Simulation summary

Ga$_3$NaK$_2$Te$_6$ in C2/m, monoclinic by DFT (PBEsol) (remark: doubtful: the cell and its end members may not have kept one structure) -> E$_{mix}$ (ref. NaGaTe$_2$ and KGaTe$_2$, both R$\bar{3}$m) 5.407 meV per atom